| Compound | Symmetry | Case | Functional | Result |
|---|---|---|---|---|
| Y5S7 | C2/m, monoclinic | Br on the S site (site 2 of 4), 1 in every 21 substituted | r2SCAN+rVV10 | ΔE_sub 1.1 eV |
| Sr4Ti4O11 | Pmm2, orthorhombic | - | PBEsol+DMFT | largest long-lived d-shell local moment in the paramagnetic state 0.200 Bohr magnetons; largest instantaneous d-shell magnetic moment 1.275 Bohr magnetons; effective mass enhancement 1.239 |